Simulation summary

| compound | space group | system | method | remark | surface energy [J/m²] |
|---|---|---|---|---|---|
| HfTiO4 | P2/c | (021) surface | DFT (r2SCAN) | - | 1.4 |
| V2SiO4 | Fd-3m | (111) slab | r²SCAN+U | - | 2.1 |
| FeAlO2(OH)2 | Pmn21 | (120) slab | r²SCAN+rVV10 | - | 1.2 |
| Ba2HfNbO6 | Fm-3m | (210) surface | r²SCAN+rVV10 | - | 1.6 |
| Cs3KNa2Y2(O2)F10 | Immm | (112) slab | r²SCAN+rVV10 | perhaps lowered by a distortion | 0.5 |
| wurtsalt ZnZrN2 | P3m1 | (10-11) slab | DFT (r2SCAN) | - | 1.4 |
| RbAg2Au3 | Cmmm | (130) slab | DFT (r2SCAN) | - | 0.7 |
| CsScP2S6 | P312 | (0001) slab | r²SCAN+rVV10 | - | 0.2 |
| Ba2Sc2O5 | P4/mmm | (102) slab | DFT (r2SCAN) | - | 0.6 |
| Mn3Co2Ni | P-3m1 | (11-20) surface | DFT (r2SCAN) | - | 2.3 |
| Ba2CrOsO6 | Fm-3m | (100) slab | DFT (r2SCAN) | - | 1.4 |
| ganomalite-type Ca2Pb3Si3O11 | - | (10-11) slab | DFT (r2SCAN) | may be polar | 0.8 |